Computed values

[a fit to the RPA's screening (on r²SCAN's bands)] cubic bismuth sesquioxide (#227): inverse range of the screening = 1.27 Å⁻¹
[a fit to the RPA's screening (on r²SCAN's bands)] GeTe (P63mc): inverse range of the screening = 1.08 Å⁻¹
[a fit to the RPA's screening (on r²SCAN's bands)] cubic Al4SbAs3 (#215): inverse range of the screening = 1.16 Å⁻¹
[a fit to the RPA's screening (on r²SCAN's bands)] rhombohedral IGZO (#160): inverse range of the screening = 1.43 Å⁻¹
[a fit to the RPA's screening (on r²SCAN's bands)] monoclinic Zn3Be4O7 (#4): inverse range of the screening = 1.47 Å⁻¹
[a fit to the RPA's screening (on r²SCAN's bands)] rhombohedral ScIn3Se6 (#146): inverse range of the screening = 1.22 Å⁻¹
[a fit to the RPA's screening (on r²SCAN's bands)] orthorhombic Si2AsH4 (#70): inverse range of the screening = 0.93 Å⁻¹
[a fit to the RPA's screening (on r²SCAN's bands)] tetragonal LiCuAl2S4 (#82): inverse range of the screening = 1.25 Å⁻¹